transition-state theory on ωB97M-V//r2SCAN+rVV10 predicts that the reaction C4H11OSi* + H* → C4H12OSi at a full inhibitor layer of butylsilane (bound by SiH3(nBu) + H* → SiC4H11* + H2; 2.7 per nm²) on non-crystalline Al2O3 with 7.2 surface OH groups per square nanometer (surface cell area 1.11 nm²) (remark: r2SCAN+rVV10 missed its lab check on layers' densities and losses; one patch of a glass that a learned potential made; the reference surface relaxed to a lower form; the slab has a lower form) has a k_B T² d ln k_fwd/dT at 250 °C of 0.46 eV, a log10 of the forward reaction rate constant in s⁻¹, T = 250 °C of 8.6, a base-10 logarithm of the reverse rate coefficient in s⁻¹ at 250 °C of 11.3, an Arrhenius-form activation energy for release of the gaseous product from the surface at 250 °C of 1.38 eV and a common logarithm of k_des in s⁻¹ for the volatile product at 250 °C of 5.5. transition-state theory on rev-vdW-DF2//r2SCAN+rVV10 gives the reaction C5H13O2Si* + H* → C3H8 + C2H6O2Si* at a full inhibitor layer of trimethoxy(propyl)silane (bound by Si(nPr)(OMe)3 + H* → SiC5H13O2* + CH4O; 2.8 per nm²) on non-crystalline SiO2 with 4.1 surface OH groups per square nanometer (surface cell area 1.45 nm²) (remark: r2SCAN+rVV10 missed its lab check on layers' densities and losses; a higher saddle may lie on the way; one patch of a glass that a learned potential made; the slab has a lower form) a k_B T² d ln k_fwd/dT at 250 °C of 2.44 eV, a log10 of the forward reaction rate constant in s⁻¹, T = 250 °C of -10.9 and a base-10 logarithm of the reverse rate coefficient in s⁻¹ at 250 °C of -19.7. transition-state theory on ωB97M-V//r2SCAN+rVV10 gives the reaction C6H11O* + H* → C6H12O at a full inhibitor layer of 3-hexyne (bound by hexyne + H* → C6H11*; 2.5 per nm²) on amorphous HfO2 with 6.7 OH per nm² (1.19 nm² cell) (remark: r2SCAN+rVV10 missed its lab check on layers' densities and losses; one patch of a glass that a learned potential made) a k_B T² d ln k_fwd/dT at 250 °C of 0.58 eV, a log10 of the forward reaction rate constant in s⁻¹, T = 250 °C of 7.9, a base-10 logarithm of the reverse rate coefficient in s⁻¹ at 250 °C of 10.9, an Arrhenius-form activation energy for release of the gaseous product from the surface at 250 °C of 1.25 eV and a common logarithm of k_des in s⁻¹ for the volatile product at 250 °C of 6.0. transition-state theory on optB88-vdW//r2SCAN+rVV10 gives the reaction C2H3O2* → CH3* + CO2 at a full inhibitor layer of acetic acid (bound by AcOH → C2H3O2* + ½ H2; 6.7 per nm²) on bare Cu(111) (1.48 nm² cell) (remark: r2SCAN+rVV10 missed its lab check on layers' densities and losses; a surface atom is also pulled from its site; with estimated vibrations) a k_B T² d ln k_fwd/dT at 250 °C of 2.28 eV, a log10 of the forward reaction rate constant in s⁻¹, T = 250 °C of -8.8 and a base-10 logarithm of the reverse rate coefficient in s⁻¹ at 250 °C of 12.0.